First-principles data

Formula; Space group; Method; Remark; Calculated band gap with spin-orbit coupling [eV]
ErRe2; P6_3/mmc, hexagonal; r2SCAN meta-GGA; 4f levels left out; 0.00
SrIn6Sn; Cmmm, orthorhombic; r2SCAN meta-GGA; -; 0.00
K2ReS4; P2_1/m, monoclinic; r2SCAN+rVV10; -; 0.00
PtPo; R-3m; r2SCAN+rVV10; -; 0.00